Simulation summary

Task: estimate the rev-vdW-DF2 result for a bilayer of MoSSe (S-Mo-Se from the bottom) on MoSe2 in AbA AbA stacking (sites lettered from the bottom, anions in capitals, strained to a common lattice) (remark: not checked against measurements).
Answer: electrostatic potential step (vacuum above minus below) 665.2 mV